Calculated properties

1. Mg-doped (20-21)[1-210] symmetric tilt GB in hcp Ru, Ru substitutional site, 2.2 Å off the boundary plane, 1 solute/0.72 nm²: DFT-r2SCAN (remark: this method missed its lab check) energy change on moving the solute from a substitutional site in bulk Ru to the segregation site -0.29 eV